| formula | symmetry | functional | remark | bulk modulus divided by modulus of rigidity | vl [km/s] | sound velocity vT (shear mode) [km/s] | mean acoustic wave velocity [km/s] | Debye temperature θD [K] | glass limit of κ_lat [W/(m·K)] |
|---|---|---|---|---|---|---|---|---|---|
| tetragonal Mg₈Pt | #139 | r2SCAN meta-GGA | metallic, and in good metals electrons carry most of the heat | 2.27 | 4.74 | 2.49 | 2.79 | 305 | 0.73 |